Calculated properties

DFT-r2SCAN predicts that wurtzite-phase ZnO ((0001) thin film, in-plane biaxial strain +3%, homogeneous ferroelectric switching along the path through the planar h-BN-like configuration) has a spontaneous polarization Ps (half the switched charge along c) of 71.7 μC/cm².
DFT (LDA) gives wurtzite Al0.75Sc0.25N with compensating vacancies on 4.17% of the cation sites and compensating vacancies on 4.17% of the N sites (stress-free, one quasi-random Al34Sc12N46 cell, uniform polarization reversal through the layered hexagonal structure) a spontaneous polarization Ps (half the switched charge along c) of 93.3 μC/cm².
r2SCAN+rVV10 gives wurtzite AlN with B on 2.08% of the cation sites (stress-free, one quasi-random Al47BN48 cell, uniform polarization reversal through the layered hexagonal structure) a spontaneous polarization Ps (half the switched charge along c) of 136.0 μC/cm², a mean displacement of the anion sublattice relative to the cation sublattice of 1.174 Å and an effective charge per anion over the polarisation reversal path of -2.97 e.
r2SCAN+rVV10 gives wurtzite AlN with Y on 8.33% of the cation sites, with the dopants filling whole columns along c (stress-free, Al44Y4N48 cell, uniform polarization reversal through the layered hexagonal structure) a spontaneous polarization Ps (half the switched charge along c) of 127.7 μC/cm², a mean displacement of the anion sublattice relative to the cation sublattice of 1.169 Å and an effective charge per anion over the polarisation reversal path of -2.97 e.